Simulation summary

DFT (r2SCAN) gives an AgPdGaO₄(101) slab (Imma, orthorhombic) (outermost layer half a plane of Ga, subsurface Ag, from the bulk band edges) an IP of 5.37 eV.